Calculated properties

Calculations on Cu2 Si2 U1 (space group P4/nmm, #129) with DFT (PBEsol) yield a lattice constant a of 3.997 Å, a lattice constant c of 9.513 Å, a density of 9.206 g/cm³, a mean distance to the nearest neighbour of 2.457 Å and a mean distance from U to its 16 nearest neighbours of 3.077 Å.

Calculations on Ge1 O4 Si1 (space group P2<sub>1</sub>/c, #14) with DFT (r2SCAN) yield a lattice constant a of 5.105 Å, a lattice constant b of 4.308 Å and a lattice constant c of 5.105 Å.

With r2SCAN+D3(BJ), we obtain for Sb4 Se3 (space group R-3m, #166) a lattice constant a of 4.117 Å and a lattice constant c of 80.86 Å.

Calculations on Sb2SeTe2 (space group P2/m) with HSE06+D3 yield a lattice constant a of 7.219 Å, a lattice constant b of 4.175 Å, a lattice constant c of 10.38 Å, a density of 6.281 g/cm³, a mean distance to the nearest neighbour of 2.885 Å and a β of the conventional cell of 102.4 °.